{"compound": "SnGe4SeTe4", "space_group": "Cm", "system": "+2% biaxial strain in the (010) plane", "method": "GLLB-SC", "calculated electronic band gap [eV]": 0.68}
{"compound": "KHV2O6", "space_group": "R3", "method": "GGA-PBEsol", "E_f [eV/atom]": -2.03}
{"compound": "AlGa3Bi4", "space_group": "P-43m", "method": "GGA-PBEsol", "remark": "without LO-TO splitting", "highest phonon wavenumber at q = 0 (without LO–TO splitting) [cm⁻¹]": 275}
{"compound": "Ag4PdAuSn2", "space_group": "Pm", "method": "SevenNet-l3i5 (machine-learned potential)", "remark": "without LO-TO splitting", "highest phonon wavenumber at q = 0 (without LO–TO splitting) [cm⁻¹]": 138}